Calculated properties

Compound & Symmetry & Case & Method & Remark & Result \\
\hline
magnesium hafnium osmium carbide (MgHfOs$_2$C$_4$) & P4mm & - & r2SCAN & - & near-Fermi-level density of states (DOS, window half-width ≈ 0.4 eV) 0.452 states/eV per atom \\
Sc-Ru compound ScRu & R-3m & neutral Sc$_{\mathrm{Ru}}$ center, +2% biaxial strain in the (111) plane, 32-atom supercell & PBEsol & - & near-Fermi-level density of states (DOS, window half-width ≈ 0.4 eV) 0.691 states/eV per atom \\
TiMoSSe$_3$ & P3m1 & neutral V$_{\mathrm{Ti}}$ center (next to 6 Se), 36-atom supercell & vdW-DF-cx & - & near-Fermi-level density of states (DOS, window half-width ≈ 0.4 eV) 0.291 states/eV per atom \\
GeSi$_8$C$_3$ & P3m1 & - & PBE+D3 & - & near-Fermi-level density of states (DOS, window half-width ≈ 0.4 eV) 0.207 states/eV per atom \\
rock-salt AlAs & Fm-3m & - & LDA (VWN) & - & near-Fermi-level density of states (DOS, window half-width ≈ 0.4 eV) 0.379 states/eV per atom \\
rhenium molybdenum tungsten sulfide (ReMoW$_2$S$_8$) & - & neutral V$_{\mathrm{W}}$ center in a sheet, 36-atom supercell & PBEsol & - & near-Fermi-level density of states (DOS, window half-width ≈ 0.4 eV) 0.233 states/eV per atom \\
strontium silver gold phosphide (Sr$_2$AgAuP$_2$) & P-6m2 & neutral P$_{\mathrm{Ag}}$ center, 24-atom supercell & PBE & - & near-Fermi-level density of states (DOS, window half-width ≈ 0.4 eV) 0.129 states/eV per atom \\
L10 PtPd & - & Pb$_{\mathrm{Pt}}$ center, 25% Pb-doped, under -0.5% (001) epitaxial strain & PBEsol & doubtful & near-Fermi-level density of states (DOS, window half-width ≈ 0.4 eV) 0.953 states/eV per atom \\
lead germanide (PbGe) & F-43m & As$_{\mathrm{Ge}}$ center, 1/16 substitution & rev-vdW-DF2 & - & near-Fermi-level density of states (DOS, window half-width ≈ 0.4 eV) 0.204 states/eV per atom \\
ordered Hf$_{0.5}$Ti$_{0.5}$Si & Pmn2$_1$ & Al$_{\mathrm{Si}}$ center (next to 3 Hf, 2 Si and 4 Ti), 1/16 substitution & r2SCAN+SOC & - & near-Fermi-level density of states (DOS, window half-width ≈ 0.4 eV) 0.332 states/eV per atom \\
RuPt3Ni2 & C2/m & - & PBEsol & - & near-Fermi-level density of states (DOS, window half-width ≈ 0.4 eV) 1.496 states/eV per atom; electron spin polarization in an energy window around E$_F$ -12.08 %; highest spin magnetic moment among all atomic sites 0.525 μB \\
ordered In$_{0.5}$Ga$_{1.5}$P$_{0.5}$Sb$_{0.5}$Bi & Cm & - & PBEsol & - & near-Fermi-level density of states (DOS, window half-width ≈ 0.4 eV) 0.124 states/eV per atom \\
titanium aluminum carbide (TiAlC$_2$) & R-3m & S$_{\mathrm{C}}$ center, 1/14 substitution & PBE & - & near-Fermi-level density of states (DOS, window half-width ≈ 0.4 eV) 0.353 states/eV per atom \\
α-Ta$_2$C & P-3m1 & - & PBE & - & near-Fermi-level density of states (DOS, window half-width ≈ 0.4 eV) 0.264 states/eV per atom \\
In2Ga4P3Sb3 & Pmm2 & neutral Sb-on-In antisite, 24-atom cell & r2SCAN & - & near-Fermi-level density of states (DOS, window half-width ≈ 0.4 eV) 0.138 states/eV per atom \\
rock-salt InN & Fm-3m & neutral C$_{\mathrm{i}}$ center, 32-atom supercell & PBE+D4 & doubtful & near-Fermi-level density of states (DOS, window half-width ≈ 0.4 eV) 0.130 states/eV per atom \\
GaBSb$_2$ & P3m1 & neutral Ga$_{\mathrm{Sb}}$ center (next to 4 B), 32-atom supercell & PBE & - & near-Fermi-level density of states (DOS, window half-width ≈ 0.4 eV) 0.143 states/eV per atom \\
3C-Ag & - & - & PBEsol & doubtful & near-Fermi-level density of states (DOS, window half-width ≈ 0.4 eV) 0.326 states/eV per atom \\
Li-Zn compound LiZn$_3$ & P6$_3$/mmc & - & PBEsol & - & near-Fermi-level density of states (DOS, window half-width ≈ 0.4 eV) 0.240 states/eV per atom \\
ruthenium palladium silicide (RuPdSi$_4$) & R-3m & - & r2SCAN & - & near-Fermi-level density of states (DOS, window half-width ≈ 0.4 eV) 0.344 states/eV per atom \\
CrWN2 & Pmm2 & Ta substituting for W, 25% Ta & r2SCAN & - & near-Fermi-level density of states (DOS, window half-width ≈ 0.4 eV) 0.581 states/eV per atom \\
HfTaNbC3 & Imm2 & N substituting for C (site 2 of 3), 6.67% N & optB88-vdW & - & near-Fermi-level density of states (DOS, window half-width ≈ 0.4 eV) 0.285 states/eV per atom \\
YCuAs2 & P4/nmm & - & r2SCAN & - & near-Fermi-level density of states (DOS, window half-width ≈ 0.4 eV) 0.225 states/eV per atom \\
Ga$_5$N$_2$Sb$_2$As & C2 & - & PBEsol & doubtful & near-Fermi-level density of states (DOS, window half-width ≈ 0.4 eV) 0.025 states/eV per atom \\